DFT results

compound	case	method	remark	result
amorphous SiO2 with 4.1 OH/nm²	reaction O-H* + MoO2Cl2 → O-MoO2Cl* + HCl at a full inhibitor layer of dichlorodimethylsilane (bound by SiMe2Cl2 + H* → SiC2H6Cl* + HCl; 2.8 per nm²), slab cell with a surface area of 1.45 nm²	HSE06-D3(BJ)//r²SCAN+rVV10	not checked against measurements; one patch of a glass that a learned potential made; the slab has a lower form	transition-state energy relative to the separated reactants 0.42 eV; transition-state energy relative to the adsorbed state 0.98 eV; ΔEr for forming the adsorbed products from the non-interacting reactants 0.19 eV; reaction energy to the fully separated products, referenced to the separated reactants 0.19 eV
amorphous Si3N4 with 4.3 NH2 and 4.3 NH per nm²	reaction N-H* + Hf(OtBu)4 → N-Hf(OtBu)3* + tBuOH (Hf(OtBu)4 = tetrakis(tert-butoxo)hafnium) at a full inhibitor layer of acetic acid (bound by AcOH + NH2* → C2H3O2* + NH3; 4.3 per nm²), 1.16 nm² cell	rev-vdW-DF2//r²SCAN+rVV10	not checked against measurements; from a constrained structure, not a true saddle; its edge-sharing tetrahedra may be unusually reactive; one patch of a glass that a learned potential made; the slab has a lower form	transition-state energy relative to the separated reactants 1.99 eV; change in transition-state energy on inhibition, inhibited minus uninhibited, most favourable site on each surface 2.64 eV
amorphous Al2O3 with 7.2 OH/nm²	reaction O-H* + SiMe2(nOct)(NMe2) → O-SiMe2(nOct)* + HNMe2 (SiMe2(nOct)(NMe2) = (dimethylamino)dimethyl(octyl)silane), slab cell with a surface area of 2.22 nm²	optB88-vdW//r²SCAN+rVV10	r2SCAN+rVV10 missed its lab check on barriers; a lower path may exist; one patch of a glass that a learned potential made; the slab has a lower form	transition-state energy relative to the separated reactants -0.79 eV
amorphous Ta2O5 with 4.7 OH per nm²	reaction [C4H9O3P]H* + Ru(EtCp)2 → [C4H9O3P]Ru(EtCp)* + EtCpH (Ru(EtCp)2 = bis(ethylcyclopentadienyl)ruthenium) at a full inhibitor layer of butylphosphonic acid (bound by BuPO3H2 + OH* → PC4H10O3* + H2O; 4.7 per nm²), 1.27 nm² cell	r²SCAN+rVV10	not checked against measurements; from a constrained structure, not a true saddle; one patch of a glass that a learned potential made; the slab has a lower form	transition-state energy relative to the separated reactants 5.35 eV; transition-state energy relative to the adsorbed state 6.08 eV
clean ruthenium (0001) surface	reaction Ru(EtCp)2 → C14H17Ru* + H* (by C-H scission; Ru(EtCp)2 = bis(ethylcyclopentadienyl)ruthenium) at a full inhibitor layer of pivalic acid (bound by tBuCOOH → C5H9O2* + ½ H2; 3.8 per nm²), slab cell with a surface area of 1.57 nm²	optB88-vdW//r²SCAN+rVV10	not checked against measurements; an unconfirmed saddle; the inhibitors move aside, over an unknown barrier	transition-state energy relative to the separated reactants 0.55 eV; transition-state energy relative to the adsorbed state 1.41 eV; change in transition-state energy on inhibition, inhibited minus uninhibited, most favourable site on each surface 2.23 eV
amorphous HfO2 with 6.7 F per nm²	reaction F* + aniline → NHPh* + HF, 1.19 nm² cell	HSE06-D3(BJ)//r²SCAN+rVV10	r2SCAN+rVV10 missed its lab check on barriers; one patch of a glass that a learned potential made; the slab has a lower form	transition-state energy relative to the separated reactants 0.49 eV
amorphous MoO3, OH coverage 4.1 nm⁻² (native MoOx model)	reaction Hf(NMe2)4 → Hf(NMe2)3* + NMe2* (Hf(NMe2)4 = tetrakis(dimethylamido)hafnium) at a full inhibitor layer of acetic acid (bound by AcOH + OH* → C2H3O2* + H2O; 4.1 per nm²), slab cell with a surface area of 1.46 nm²	HSE06-D3(BJ)//r²SCAN+rVV10	not checked against measurements; a lower path may exist; a structure isn't fully relaxed; from a constrained structure, not a true saddle; one patch of a glass that a learned potential made; other bonds change too; the reference layer relaxed to a lower form	transition-state energy relative to the separated reactants -0.61 eV; change in transition-state energy on inhibition, inhibited minus uninhibited, most favourable site on each surface 0.20 eV
clean tungsten (110) surface	reaction Hf(OtBu)4 → C16H35HfO4* + H* (by C-H scission; Hf(OtBu)4 = tetrakis(tert-butoxo)hafnium) at a full inhibitor layer of acetic acid (bound by AcOH → C2H3O2* + ½ H2; 7.4 per nm²), less one molecule per cell,, slab cell with a surface area of 1.48 nm²	r²SCAN+rVV10	not checked against measurements; a higher saddle may lie on the way	transition-state energy relative to the separated reactants 2.48 eV; transition-state energy relative to the adsorbed state 3.12 eV; change in transition-state energy on inhibition, inhibited minus uninhibited, most favourable site on each surface 5.39 eV
bare Cu(111)	reaction Mo(cht)(CO)3 → Mo(cht)(CO)2* + CO* (Mo(cht)(CO)3 = tricarbonyl(cycloheptatriene)molybdenum), 0.88 nm² cell	optB88-vdW//r²SCAN+rVV10	r2SCAN+rVV10 missed its lab check on barriers; a higher saddle may lie on the way	transition-state energy relative to the separated reactants -0.47 eV
bare TiN(100) slab	reaction Ru(EtCp)(dmpd) → Ru(dmpd)* + EtCp* (Ru(EtCp)(dmpd) = (2,4-dimethylpentadienyl)(ethylcyclopentadienyl)ruthenium) at a full inhibitor layer of 3-hexyne (bound by hexyne → C6H9* + ½ H2; 2.8 per nm²), slab cell with a surface area of 1.78 nm²	rev-vdW-DF2//r²SCAN+rVV10	not checked against measurements; a surface atom is drawn up, over an unknown barrier; from a constrained structure, not a true saddle	transition-state energy relative to the separated reactants 4.58 eV; transition-state energy relative to the adsorbed state 5.32 eV; change in transition-state energy on inhibition, inhibited minus uninhibited, most favourable site on each surface 3.96 eV
Si27C18O45H54 supercell representing low-k OSG (SiCOH) with 2 terminal methyls per 3 Si	reaction Si-O + CH3OH → Si-OCH3 + H-O of one molecule with one Si-O bond, scission of a representative 1.62 Å bond, with 4 O around the attacked silicon and 2 Si subtending 139° at the leaving oxygen	r²SCAN+rVV10	barely checked against measurements; the glass is a bond-switching model; probably about 0.2 eV too low, to judge by coupled cluster on molecules	transition-state energy relative to the gas-phase molecule and pristine glass 1.30 eV; transition-state energy above the molecule's lowest state beside the bond 1.83 eV
clean molybdenum (110) surface	reaction Ru(EtCp)2 → C14H17Ru* + H* (by C-H scission; Ru(EtCp)2 = bis(ethylcyclopentadienyl)ruthenium) at a full inhibitor layer of (dimethylamino)trimethylsilane (bound by SiMe3(NMe2) → SiC5H14N* + ½ H2; 2.0 per nm²), less one molecule per cell,, slab cell with a surface area of 1.54 nm²	optB88-vdW//r²SCAN+rVV10	not checked against measurements; an unconfirmed saddle	transition-state energy relative to the separated reactants -2.37 eV; transition-state energy relative to the adsorbed state 0.32 eV; change in transition-state energy on inhibition, inhibited minus uninhibited, most favourable site on each surface 0.12 eV
amorphous TiO2 with 4.1 OH per nm²	reaction O-H* + MoCl5 → O-MoCl4* + HCl at a full inhibitor layer of acetic acid (bound by AcOH + OH* → C2H3O2* + H2O; 4.1 per nm²), less one molecule per cell,, 1.46 nm² cell	rev-vdW-DF2//r²SCAN+rVV10	not checked against measurements; from a constrained structure, not a true saddle; one patch of a glass that a learned potential made	transition-state energy relative to the separated reactants -0.86 eV; transition-state energy relative to the adsorbed state 0.17 eV; change in transition-state energy on inhibition, inhibited minus uninhibited, most favourable site on each surface -0.15 eV
amorphous Al3O3N network	reaction Al-N + H2O → Al-OH + H-N of one molecule with one Al-N bond, site-averaged over 2 representative bonds	r²SCAN on r²SCAN+rVV10 geometries	barely checked against measurements; a learned potential made the glass; probably about 0.2 eV too low, to judge by coupled cluster on molecules; the search is unsure in glasses with a metal; many such bonds gave no path; the molecule may have easier ways to react; at some sites the attacked bond doesn't fully break; at some sites a higher saddle may lie on the way	transition-state energy relative to the gas-phase molecule and pristine glass 1.91 eV
Si(100)-(2×1), with one H on each dimer atom	reaction [C4H9O3P]H* + MoCl5 → [C4H9O3P]MoCl4* + HCl at a full inhibitor layer of butylphosphonic acid (bound by BuPO3H2 + H* → PC4H10O3* + H2; 5.1 per nm²), 1.18 nm² cell	rev-vdW-DF2//r²SCAN+rVV10	not checked against measurements; from a constrained structure, not a true saddle; its electronic state is in doubt; the true top may be higher	transition-state energy relative to the separated reactants 2.18 eV; transition-state energy relative to the adsorbed state 2.76 eV
borosilicate glass with a 4:15 molar ratio of boron to silicon (model composition Si30B8O72)	reaction Si-O + H2O → Si-OH + H-O of one molecule with one Si-O bond, min. found across such bonds	rev-vdW-DF2 on r²SCAN+rVV10 geometries	barely checked against measurements; the glass is a bond-switching model; probably about 0.2 eV too low, to judge by coupled cluster on molecules	transition-state energy relative to the gas-phase molecule and pristine glass 0.42 eV